- ordered Mg0.25Zn0.75Te (Pm): r²SCAN lowest ω_opt(Γ) (< 0 if imaginary) 41.02 cm⁻¹, orientationally averaged electronic relative permittivity ε_r,∞ 6.924, long-wavelength index of refraction (isotropic average) 2.631